First-principles data

We ran MACE-MPA-0 (machine-learned potential) on Co7Ti [#225] (on the lattice of TiRh7) and found that its lowest optical phonon at the zone centre (negative if imaginary) is 27.99 cm⁻¹.
We ran MACE-MPA-0 (machine-learned potential) on Cl2K [#139] (on the lattice of RbCl2) and found that its lowest optical phonon at the zone centre (negative if imaginary) is 30.16 cm⁻¹.
When SiC (carborundum) [#44] is calculated with PET-MAD-S 1.6 (machine-learned potential), the lowest optical phonon at the zone centre (negative if imaginary) is 333.3 cm⁻¹.
When HgTe2Zn [#122] (at 1.5 GPa) is calculated with N12, the lowest optical phonon at the zone centre (negative if imaginary) is 28.33 cm⁻¹.
When WN2 (tungsten dinitride) [#227] is calculated with DFT-PBEsol, the lowest optical phonon at the zone centre (negative if imaginary) is 80.73 cm⁻¹.
When SnSe2 (tin(IV) selenide) [#122] (-4.5% uniaxial strain along [110]) is calculated with PET-OMat-S (machine-learned potential), the lowest optical phonon at the zone centre (negative if imaginary) is 36.06 cm⁻¹.
We ran MACE-MPA-0 (machine-learned potential) on AsO2SZr4 [#187] and found that its lowest optical phonon at the zone centre (negative if imaginary) is 82.46 cm⁻¹.
We ran DFT-r2SCAN on BaN2Zr [#129] and found that its lowest optical phonon at the zone centre (negative if imaginary) is 78.28 cm⁻¹.
We ran DFT-HSE06 on YMn2Ga2C [P4/mmm] (-2% uniaxial strain along [100]) and found that its lowest optical phonon at the zone centre (negative if imaginary) is 136.6 cm⁻¹.
We ran DFT-r2SCAN on ZrGeO4 [I41/a] (+1.6% biaxial strain in the (100) plane, other dimensions held) and found that its lowest optical phonon at the zone centre (negative if imaginary) is 163.7 cm⁻¹.
We ran PET-OMAD-S (machine-learned potential) on Ag2PbSe2 [#164] and found that its lowest optical phonon at the zone centre (negative if imaginary) is 54.74 cm⁻¹.
When Ag3Cu2Mg3 [#189] is calculated with DFT-PBEsol, the lowest optical phonon at the zone centre (negative if imaginary) is 67.54 cm⁻¹.
We ran rVV10 on S2Se2TiZr [#164] (at 6 GPa) and found that its lowest optical phonon at the zone centre (negative if imaginary) is 48.69 cm⁻¹.
When LiPd7 [#225] is calculated with DFT-PBEsol, the lowest optical phonon at the zone centre (negative if imaginary) is 98.67 cm⁻¹.
We ran vdW-DF-cx on Li2CdSiSe4 [I-4] (-2.4% uniaxial strain along [100]) and found that its lowest optical phonon at the zone centre (negative if imaginary) is 45.00 cm⁻¹.
When AlB4Ta [#191] is calculated with DFT-r2SCAN, the lowest optical phonon at the zone centre (negative if imaginary) is 148.2 cm⁻¹.
When D022 TaNi3 [I4/mmm] (-1.2% biaxial strain in the (001) plane) is calculated with PET-OMat-S (machine-learned potential), the lowest optical phonon at the zone centre (negative if imaginary) is 153.8 cm⁻¹.
We ran DFT-PBEsol on TaAs2 (tantalum diarsenide) [#180] (at 10 GPa) and found that its lowest optical phonon at the zone centre (negative if imaginary) is 83.52 cm⁻¹.
When In4P3Sb [#160] is calculated with DFT-r2SCAN, the lowest optical phonon at the zone centre (negative if imaginary) is 33.23 cm⁻¹.
We ran MACE-MPA-0 (machine-learned potential) on Ag8Re [#139] and found that its lowest optical phonon at the zone centre (negative if imaginary) is 77.68 cm⁻¹.
We ran DFT-PBEsol on BLa2 [#166] and found that its lowest optical phonon at the zone centre (negative if imaginary) is 70.68 cm⁻¹.
When CuRuY [#74] (-1% biaxial strain in the (001) plane) is calculated with PET-OMat-S (machine-learned potential), the lowest optical phonon at the zone centre (negative if imaginary) is 104.7 cm⁻¹.
We ran DFT-HSE06 on CuSr2 [#58] (on the lattice of Sr2Au) and found that its lowest optical phonon at the zone centre (negative if imaginary) is 32.19 cm⁻¹.
When PtB (platinum monoboride) [#63] is calculated with HISS, the lowest optical phonon at the zone centre (negative if imaginary) is 57.55 cm⁻¹.
We ran DFT-r2SCAN on GeSi2 [I-4m2] (-2% biaxial strain in the (001) plane) and found that its lowest optical phonon at the zone centre (negative if imaginary) is 105.9 cm⁻¹, its mean lattice thermal conductivity at 300 K is 82.94 W/(m K), its lattice thermal conductivity across the c axis at 300 K is 87.83 W/(m K) and its mean lattice thermal conductivity at 300 K with a single isotope of each element is 94.97 W/(m K).
We ran PET-OMat-S (machine-learned potential) on BaCd2Sb [#99] and found that its lowest optical phonon at the zone centre (negative if imaginary) is 29.26 cm⁻¹.
We ran MACE-MPA-0 (machine-learned potential) on Al4CaO8Sr [#216] and found that its lowest optical phonon at the zone centre (negative if imaginary) is 153.1 cm⁻¹.
We ran DFT-PBEsol on thortveitite-type indium digermanate [#12] (+1.2% shear strain between [100] and [010]) and found that its lowest optical phonon at the zone centre (negative if imaginary) is -66.60 cm⁻¹.
When Ga4InMgS8 [#216] (-3% uniaxial strain along [111], other dimensions held) is calculated with DFT-r2SCAN, the lowest optical phonon at the zone centre (negative if imaginary) is 69.06 cm⁻¹.
When AuCu5 [#12] is calculated with PET-MAD-S 1.6 (machine-learned potential), the lowest optical phonon at the zone centre (negative if imaginary) is 89.43 cm⁻¹.
When AgGe2NiY [#119] is calculated with PET-OMat-S (machine-learned potential), the lowest optical phonon at the zone centre (negative if imaginary) is 78.06 cm⁻¹.
We ran DFT-PBEsol on As2Ga3In2P3 [#160] (+1.5% biaxial strain in the (11-20) plane) and found that its lowest optical phonon at the zone centre (negative if imaginary) is 37.95 cm⁻¹.